Simulation summary

## wurtzite AlN (P63mc), Y on Al's site next to interstitial N, charge -1
r²SCAN results
remark: such values missed their lab check
initial-state N 1s BE shift vs. pristine bulk (one atom, 1.1 Å from defect center): -0.87 eV
initial-state N 1s BE shift vs. pristine bulk (one atom, 1.5 Å from defect center): -0.87 eV
N 1s binding energy shift from the defect-free crystal in the initial-state approximation, for one atom 2.5 Å from the defect centre (lower value of 2 site types at this distance): -1.21 eV
initial-state N 1s core-level binding energy shift relative to the pristine crystal for an atom 2.5 Å from the defect center (higher value of 2 inequivalent site types at that distance): -1.08 eV
initial-state N 1s BE shift vs. pristine bulk (one atom, 3.0 Å from defect center): -1.22 eV
N 1s binding energy shift from the defect-free crystal in the initial-state approximation, for one atom 3.1 Å from the defect centre (lower value of 2 site types at this distance): -0.88 eV

## gallium nitride (GaN), substitutional Sc impurity at the Ga site complexed with a substitutional Be impurity at the Ga site (Sc_Ga–Be_Ga), q = -1
r²SCAN results
remark: such values missed their lab check
initial-state N 1s BE shift vs. pristine bulk (one atom, 1.1 Å from defect center): -1.38 eV
initial-state N 1s BE shift vs. pristine bulk (one atom, 2.0 Å from defect center): -0.69 eV
initial-state N 1s core-level shift (CLS) in binding energy vs. pristine bulk, mean over 2 atoms 2.7 Å from the defect centre: -0.84 eV
initial-state N 1s core-level shift (CLS) in binding energy vs. pristine bulk, mean over 2 atoms 2.9 Å from the defect centre: -0.85 eV
initial-state N 1s BE shift vs. pristine bulk (one atom, 3.5 Å from defect center): -0.67 eV